Calculated properties

Formula; System; Theory; Remark; Result
an O vacancy with added N near the interface of amorphous Al2O3 on β-Ga2O3(-201); 0.7 Å into the amorphous Al2O3 from interface 2; HISS; "one site in one model; a metastable level in HSE06; the same calculation in HSE06 missed its lab check"; transition level above valence band of β-Ga2O3 (+2/+1) 2.35 eV
near-interface O vacancy complexed with 2 H atoms at a-SiO2/β-Ga2O3(-201); β-Ga2O3, d = 1.0 Å from interface 1; r2SCAN; "one site in one model; a metastable level in HSE06; the passivant doesn't stay bonded at the defect; includes a wider rearrangement of the stack; the same calculation in HSE06 missed its lab check"; transition level above valence band of β-Ga2O3 (+4/+3) 2.52 eV